{"formula": "hafnium titanium silicide (HfTiSi₄)", "sg": "F222", "case": "neutral Hf vacancy (V(Hf)), 36-atom cell", "xc": "r2SCAN", "average outward movement of the atoms coordinating the defect site [angstrom]": -0.088, "max. displacement of host atoms [angstrom]": 0.220}
{"formula": "barium manganese cobalt oxide (Ba₃Mn₂CoO₉)", "sg": "R3m", "case": "neutral O vacancy (V(O)) (site 1 of 3), 30-atom cell", "xc": "PBEsol", "average outward movement of the atoms coordinating the defect site [angstrom]": 0.203, "max. displacement of host atoms [angstrom]": 0.204}
{"formula": "UPdSn", "sg": "P63/mmc", "case": "neutral U vacancy, 36-atom cell", "xc": "PBEsol", "average outward movement of the atoms coordinating the defect site [angstrom]": -0.019, "max. displacement of host atoms [angstrom]": 0.164}
{"formula": "Rb₂GeClBr₃", "sg": "Immm", "case": "neutral Cl vacancy (V(Cl)), 35-atom cell", "xc": "PBEsol", "average outward movement of the atoms coordinating the defect site [angstrom]": -0.245, "max. displacement of host atoms [angstrom]": 0.245}
{"formula": "Ni2CuSb", "sg": "Fm-3m", "case": "neutral Cu vacancy, 32-atom cell", "xc": "r2SCAN", "average outward movement of the atoms coordinating the defect site [angstrom]": 0.035, "max. displacement of host atoms [angstrom]": 0.047}
{"formula": "CuInSiSe₄", "sg": "I-4", "case": "neutral Cu-on-In antisite (Cu(In)), 35-atom cell", "xc": "r2SCAN", "average outward movement of the atoms coordinating the defect site [angstrom]": -0.203, "max. displacement of host atoms [angstrom]": 0.227}
{"formula": "Ga8N7P", "sg": "Cm", "case": "neutral N vacancy (site 1 of 5), 32-atom cell", "xc": "r2SCAN", "average outward movement of the atoms coordinating the defect site [angstrom]": -0.036, "max. displacement of host atoms [angstrom]": 0.217}
{"formula": "Hf₆Ir₅Rh intermetallic", "sg": "P-1", "case": "neutral Ir vacancy (V(Ir)) (next to 7 Hf and 4 Ir), 24-atom cell", "xc": "r2SCAN", "average outward movement of the atoms coordinating the defect site [angstrom]": 0.009, "max. displacement of host atoms [angstrom]": 0.247}
{"formula": "Co5Pd4Ni3", "sg": "Cm", "case": "neutral Co vacancy (next to 6 Co, 5 Ni and 1 Pd), 36-atom cell", "xc": "PBEsol", "average outward movement of the atoms coordinating the defect site [angstrom]": -0.007, "max. displacement of host atoms [angstrom]": 0.084}
{"formula": "Cd₆SSe₅", "sg": "P31m", "case": "neutral Se vacancy (V(Se)) (site 2 of 2), 36-atom cell", "xc": "HSE06", "average outward movement of the atoms coordinating the defect site [angstrom]": -0.280, "max. displacement of host atoms [angstrom]": 0.809}
{"formula": "Sr4Mg3Al", "sg": "P4/mmm", "case": "neutral Mg vacancy (8-fold site), 32-atom cell", "xc": "r2SCAN", "average outward movement of the atoms coordinating the defect site [angstrom]": -0.024, "max. displacement of host atoms [angstrom]": 0.130}
{"formula": "rubidium manganese selenide (RbMnSe₂)", "sg": "I-4m2", "case": "neutral Se vacancy (V(Se)), 36-atom cell", "xc": "PBEsol", "average outward movement of the atoms coordinating the defect site [angstrom]": 1.196, "max. displacement of host atoms [angstrom]": 1.222}
{"formula": "K2CoSnO4", "sg": "I-4", "case": "neutral Sn vacancy, 32-atom cell", "xc": "r2SCAN", "average outward movement of the atoms coordinating the defect site [angstrom]": 0.269, "max. displacement of host atoms [angstrom]": 0.483}
{"formula": "ZrTi₂Pt₉ intermetallic", "sg": "P4/mmm", "case": "neutral Pt vacancy (V(Pt)) (site 3 of 4), 24-atom cell", "xc": "r2SCAN", "average outward movement of the atoms coordinating the defect site [angstrom]": -0.036, "max. displacement of host atoms [angstrom]": 0.061}
{"formula": "Ti₃NbPt₁₂ intermetallic", "sg": "P4/mmm", "case": "neutral Pt-on-Ti antisite (Pt(Ti)) (site 1 of 2), 32-atom cell", "xc": "r2SCAN", "average outward movement of the atoms coordinating the defect site [angstrom]": 0.035, "max. displacement of host atoms [angstrom]": 0.099}
{"formula": "Be2Zn3SSe4", "sg": "Cm", "case": "neutral Be vacancy (next to 2 S and 2 Se), 30-atom cell", "xc": "r2SCAN", "average outward movement of the atoms coordinating the defect site [angstrom]": 0.067, "max. displacement of host atoms [angstrom]": 0.209}
{"formula": "Sn₂GeSi₅", "sg": "Cmm2", "case": "neutral Ge vacancy (V(Ge)), 32-atom cell", "xc": "r2SCAN", "average outward movement of the atoms coordinating the defect site [angstrom]": -0.163, "max. displacement of host atoms [angstrom]": 0.473}
{"formula": "tantalum niobium carbide (TaNbC₂)", "sg": "P4/nmm", "case": "neutral C vacancy (V(C)) (next to 5 Nb and 1 Ta), 32-atom cell", "xc": "r2SCAN", "average outward movement of the atoms coordinating the defect site [angstrom]": 0.054, "max. displacement of host atoms [angstrom]": 0.074}
{"formula": "barium vanadium nitride (Ba₂VN₃)", "sg": "Cmcm", "case": "neutral vanadium vacancy (Vac(V)), 36-atom cell", "xc": "r2SCAN", "average outward movement of the atoms coordinating the defect site [angstrom]": 0.342, "max. displacement of host atoms [angstrom]": 0.523}
{"formula": "Fe₂GaAl intermetallic", "sg": "Fm-3m", "case": "neutral Fe-on-Al antisite (Fe(Al)), 32-atom cell", "xc": "PBEsol", "average outward movement of the atoms coordinating the defect site [angstrom]": -0.049, "max. displacement of host atoms [angstrom]": 0.049}
{"formula": "HfZr2TiN4", "sg": "P3m1", "case": "neutral N vacancy (next to 2 N, 3 Ti and 3 Zr), 32-atom cell", "xc": "r2SCAN", "average outward movement of the atoms coordinating the defect site [angstrom]": 0.017, "max. displacement of host atoms [angstrom]": 0.131}
{"formula": "strontium silver tin germanide (Sr₂Ag₄SnGe₃)", "sg": "P-4m2", "case": "neutral Ag vacancy (V(Ag)) (site 2 of 3), 30-atom cell", "xc": "r2SCAN", "average outward movement of the atoms coordinating the defect site [angstrom]": -0.042, "max. displacement of host atoms [angstrom]": 0.087}
{"formula": "Be₂Zn₃S₃Se₂", "sg": "R3m", "case": "neutral Zn vacancy (V(Zn)) (next to 3 S and 1 Se), 70-atom cell", "xc": "r2SCAN", "average outward movement of the atoms coordinating the defect site [angstrom]": -0.128, "max. displacement of host atoms [angstrom]": 0.189}
{"formula": "zirconium niobium molybdenum carbide (Zr₆NbMoC₈)", "sg": "C2/m", "case": "neutral Zr vacancy (V(Zr)) (site 2 of 3), 48-atom cell", "xc": "r2SCAN", "average outward movement of the atoms coordinating the defect site [angstrom]": 0.134, "max. displacement of host atoms [angstrom]": 0.145}
{"formula": "K2TiRuO6", "sg": "Fm-3m", "case": "neutral Ru-on-Ti antisite, 40-atom cell", "xc": "r2SCAN", "average outward movement of the atoms coordinating the defect site [angstrom]": -0.009, "max. displacement of host atoms [angstrom]": 0.013}
{"formula": "GaAl₆P₃As₄", "sg": "Imm2", "case": "neutral Ga-on-As antisite (Ga(As)) (site 4 of 4), 28-atom cell", "xc": "r2SCAN", "average outward movement of the atoms coordinating the defect site [angstrom]": 0.063, "max. displacement of host atoms [angstrom]": 0.116}
{"formula": "YZr3N4", "sg": "Pm-3m", "case": "neutral Y vacancy, 32-atom cell", "xc": "r2SCAN", "average outward movement of the atoms coordinating the defect site [angstrom]": 0.024, "max. displacement of host atoms [angstrom]": 0.086}
{"formula": "scandium bismuth oxide (Sc₆BiO₁₂)", "sg": "R-3", "case": "neutral Sc vacancy (V(Sc)), 38-atom cell", "xc": "r2SCAN", "average outward movement of the atoms coordinating the defect site [angstrom]": 0.291, "max. displacement of host atoms [angstrom]": 0.765}
{"formula": "HfZrMoRh", "sg": "P4mm", "case": "neutral Mo vacancy, 32-atom cell", "xc": "r2SCAN", "average outward movement of the atoms coordinating the defect site [angstrom]": -0.046, "max. displacement of host atoms [angstrom]": 0.053}
{"formula": "La₄AlSn₃ intermetallic", "sg": "Pmm2", "case": "neutral La vacancy (V(La)) (next to 7 Sn), 32-atom cell", "xc": "r2SCAN", "average outward movement of the atoms coordinating the defect site [angstrom]": -0.006, "max. displacement of host atoms [angstrom]": 0.098}
{"formula": "YTi3Pd12", "sg": "P4/mmm", "case": "neutral Pd-on-Ti antisite (site 1 of 2), 32-atom cell", "xc": "r2SCAN", "average outward movement of the atoms coordinating the defect site [angstrom]": 0.030, "max. displacement of host atoms [angstrom]": 0.114}
{"formula": "Ru₂Ni₃CuAl₆ intermetallic", "sg": "P4mm", "case": "neutral Cu-on-Al antisite (Cu(Al)) (site 1 of 6), 48-atom cell", "xc": "r2SCAN", "average outward movement of the atoms coordinating the defect site [angstrom]": -0.008, "max. displacement of host atoms [angstrom]": 0.012}